Simulation summary

r2SCAN+D3(BJ) predicts that LuSc3C2F4 [Cm] has a formation energy of -2.7 eV/atom.
r²SCAN predicts that Ti2Pt2Au2InAl [P-4m2] has a formation energy of -0.7 eV/atom.
MS1 gives ScGe2TaO6 [Amm2] a formation energy of -2.3 eV/atom.
r²SCAN predicts that CdZn2S2Te [P3m1] has a formation energy of -0.7 eV/atom.
GGA-PBEsol predicts that Sc2SbTe [P4/mmm] has a formation energy of -1.1 eV/atom.
r2SCAN+D3(BJ) predicts that Hf2ZrSnSe8 [P3m1] has a formation energy of -1.3 eV/atom.
PET-OMAD-S (machine-learned potential) gives AlPS2TeSe [P1] a formation energy of -0.4 eV/atom.
SevenNet-0 (machine-learned potential) predicts that Rb2YScSe2S2 [P2/m] has a formation energy of -1.7 eV/atom.